Simulation summary

With r2SCAN molecular dynamics, we obtain for the recoil ejection of HfCl from the surface of amorphous HfO2 with 6.7 OH per nm², then modified (added HCl: 0.8 per nm²) (HfCl launched outward along the surface normal with 20.41 eV, all its atoms at one velocity, 6 Hf-O surface bonds, Hf 3.26 Å below the highest atom, 1.19 nm² cell at 0 K, single run, the outgoing fragment being the kicked atoms with any ligands still hanging on, minus any that broke away) (remark: may be off, as the trajectory didn't conserve energy well; a learned potential made the glass) a KE_⊥ of the departing fragment at 13.3 fs of 17.71 eV, a KE_⊥ of the departing fragment at 25.3 fs of 13.91 eV, a KE_⊥ of the departing fragment at 41.8 fs of 9.69 eV, a KE_⊥ of the departing fragment at 59.8 fs of 7.02 eV, a KE_⊥ of the departing fragment at 79.3 fs of 6.55 eV and a KE_⊥ of the departing fragment at 101.8 fs of 4.68 eV.